First-principles data

[optPBE-vdW] MnFe₄PtNi₂ in Cm: magnetic moment per atom = 1.91 μB/atom
[DFT-r2SCAN] Mn₂Fe₄Co(112̄0) surface in R3m, thickness t = 6.1 Å: magnetic moment per atom = 3.03 μB/atom
[DFT-r2SCAN] Mn3CdGe2 in P6/mmm: magnetic moment per atom = 1.52 μB/atom
[DFT-r2SCAN] Sc₃MnNi₂(110) surface in P4/mmm, thickness t = 8.8 Å: magnetic moment per atom = 0.55 μB/atom
[DFT (LDA)] Fe₂AlSi(110) surface in P4/mmm, thickness t = 7.9 Å: magnetic moment per atom = 0.38 μB/atom
[DFT-HSE06] Zr₃Mn₃Ge₂Si(101̄0) surface in P6̄2m, thickness t = 17.0 Å: magnetic moment per atom = 0.97 μB/atom
[DFT-PBEsol] RuPtNi₂(100) surface in I4̄m2, thickness t = 3.6 Å: magnetic moment per atom = 0.37 μB/atom
[optB86b-vdW+SOC] NiGaSnSiO₆ in R3: magnetic moment per atom = 0.18 μB/atom
[HISS] Pt₂Pd₂Ni₅(100) surface in C2/m, thickness t = 10.4 Å (remark: doubtful: the cells may be in different spin or electronic states, so their differences needn't come from the stated change): magnetic moment per atom = 0.63 μB/atom
[PBEsol+SOC] MgNd₂Ni₂(100) surface in P4/mbm, thickness t = 3.7 Å: magnetic moment per atom = 1.43 μB/atom
[DFT-PBEsol] LiCrCoIO₆ in R3: magnetic moment per atom = 0.30 μB/atom
[rVV10] ZrFe₄Ge₂ in P4₂/mnm: magnetic moment per atom = 0.51 μB/atom